Simulation summary

compound	space group	system	method	remark	surface energy [J/m2]	experiment
orthorhombic CaCl2	Pnnm	(010) surface, 13.0 Å film	PBE	-	0.2	-
(11-20) CoCuSn2 surface	P-3m1, trigonal	4.0 Å film	MACE-MPA-0 (machine-learned potential)	-	0.9	-
(100) ordered Ga0.5Al0.5N surface	Pmn2_1, orthorhombic	9.4 Å film	PBE	doubtful: it includes the strain energy of another functional's geometry	2.0	-
(11-20) Ga2AlP3 surface	P3m1, trigonal	5.8 Å film	PET-OMAD-S+D3(BJ) (machine-learned potential)	-	1.3	-
(10-11) T2-MgAl2C2 surface	-	7.9 Å film	r2SCAN	-	1.6	-
(111) cubic disilver oxide surface	-	8.3 Å film	r2SCAN	-	0.7	-
SnGeTe2	Cm	(010) surface, 4.3 Å film	PBEsol	-	0.3	-
(010) ordered W0.5Mo0.5 surface	Cmmm, orthorhombic	13.5 Å film	PBE	-	3.0	-
(11-20) ferroelectric lithium metatantalate surface	R3c, rhombohedral	7.7 Å film	PBEsol	-	1.4	-
(100) ordered Mg0.5Zn0.5O surface	Pmn2_1, orthorhombic	6.6 Å film	PBE	-	1.1	-
(10-10) CrMn3Te4 surface	P-3m1, trigonal	7.1 Å film	SevenNet-0 (machine-learned potential)	not the ground state	0.3	-
(11-20) CuPt-ordered GaAs0.5Sb0.5 surface	-	8.5 Å film	PBE	-	0.4	-
(100) polar orthorhombic zirconium(IV) oxide surface	-	8.0 Å film	PET-OMAD-S (machine-learned potential)	doubtful	1.3	ZrO2 (amorphous): mean surface energy = 0.7 J/m² (surface enthalpy, derived from calorimetric data)
(110) zinc-blende cadmium monosulfide surface	-	16.7 Å film	Stillinger-Weber (force field)	-	0.9	-
(11-20) CdPb surface	R-3m, rhombohedral	6.8 Å film	LDA	doubtful: it includes the strain energy of another functional's geometry	0.4	-
wurtzite GaSb	P63mc	(11-20) surface, 6.4 Å film	LDA	-	0.6	-
(010) In4AlP3As2 surface	Cm, monoclinic	8.3 Å film	PBEsol	-	0.7	-
(11-20) AlBNP surface	P3m1, trigonal	9.5 Å film	PBE	-	1.2	-
(010) TaNbAsP surface	Pc, monoclinic	14.5 Å film	PBE	-	1.9	-
(101) CsMn2P2 surface	I4/mmm, tetragonal	3.6 Å film	revPBE	doubtful: it includes the strain energy of another functional's geometry	0.7	-
(100) RhCuAl4 surface	I422, tetragonal	6.0 Å film	PBEsol	-	1.8	-
(100) ordered Sn0.5Si0.5O2 surface	P-42_1m, tetragonal	8.9 Å film	PBEsol	-	1.1	-
(100) D022 tantalum trialuminide surface	-	3.9 Å film	PBEsol	doubtful: it includes the strain energy of another functional's geometry	2.2	-
(101) Na2Zn surface	I4/mcm, tetragonal	6.7 Å film	MACE-MPA-0 (machine-learned potential)	-	0.3	-
(10-10) ScInGa2O6 surface	P-3m1, trigonal	5.7 Å film	PBE	doubtful: it includes the strain energy of another functional's geometry	0.7	-
(001) Nb2W surface	Fmmm, orthorhombic	13.7 Å film	PET-MAD-S 1.6 (machine-learned potential)	-	2.1	-
(100) GeZrO4 surface	Cmmm, orthorhombic	13.1 Å film	PBEsol	-	0.9	-
Zn2SSe	R3m	(11-20) surface, 7.8 Å film	LDA	doubtful: it includes the strain energy of another functional's geometry	0.6	-
(010) CoPtGeSi surface	Pmc2_1, orthorhombic	12.1 Å film	PBEsol	-	2.0	-
Li3As	Fm-3m	(110) surface, 19.5 Å film	PBE	-	0.6	-
(110) δ-hafnium(III) nitride surface	-	11.3 Å film	PBE	-	2.7	-
(11-20) HfWN2 surface	P-6m2, hexagonal	4.4 Å film	MACE-MPA-0 (machine-learned potential)	-	1.4	-